First-principles data

LaZnAsN [No. 186] was studied in N12, where its DOS within ~0.4 eV of EF equals 0.841 states/eV per atom.

A 2D sheet of FeNiSe4 [No. 12] (1-layer-thick film) was studied in rVV10, where its total magnetic moment per atom equals 0.26 Bohr magnetons per atom.

Within GGA-PBEsol, GaGe2Bi [I-42d] is found to have a lowest q = 0 optical phonon frequency ν_opt (minus sign if imaginary) of 42.34 1/cm.

Within GGA-PBEsol, Hf2ZrTaSi2 [No. 42] is found to have a formation energy per atom of -0.76 eV/atom.